Simulation summary

A Ru atom (bonded to 10 C, and to In of the surface) of intact adsorbed RuCp2 on clean amorphous InGaZnO4 (coverage 0.86 per nm²) was studied in HSE06 ΔSCF on r²SCAN+rVV10 geometries (remark: its lab check passed, but had no case like this; one small patch, and a learned potential made the glass; its calibration, in a metal, may not carry over; a bond of the surface opens; less sure for a transition metal in a compound), where its Ru 3d5/2 core-electron binding energy (CEBE) from the adsorbate-free substrate's vacuum level on a scale anchored to one measured line equals 287.46 eV.
an adsorbed layer of oxygen atoms on the mixed Mo–N termination of beta-Mo2N(001) (1.08 nm² cell) was studied in rev-vdW-DF2, where its Φ at 7.4 adsorbates per nm² equals 5.32 eV, its average Bader charge per adsorbate at a coverage of 7.4 nm⁻² equals -0.97 e, its Φ at 9.3 adsorbates per nm² equals 6.04 eV, its average Bader charge per adsorbate at a coverage of 9.3 nm⁻² equals -0.90 e, its Φ at 11.1 adsorbates per nm² equals 5.98 eV and its average Bader charge per adsorbate at a coverage of 11.1 nm⁻² equals -0.95 e.
Within r²SCAN-D4//ωB97X-D3(BJ), the gas-phase reaction HfCpCl3 + cyclo[CH2SiH2CH2SiH2] → Hf(CH2SiH2CH2SiH2Cl)CpCl2 (second reactant: a molecular model of a carbosilane ring of two Si; surface modeled: a low-k organosilicate) (remark: not checked against measurements) is found to have a 298 K reaction enthalpy of -5.6 kJ mol⁻¹.
an ordinary Ge–Ge bond in the vicinity of the interface of nitrided GeO2 with (001) germanium (1.1 Å into the Ge from interface 2, total charge 0, reaction: among the atoms of Ge-Ge + H2O, a step that breaks Ge-Ge and O-H and forms Ge-H and Ge-H) was studied in r²SCAN+rVV10 (remark: one path at one site in one model; a more direct path may be much lower; not checked against measurements), where its Ea (forward) equals 2.08 eV and its backward barrier equals 1.16 eV.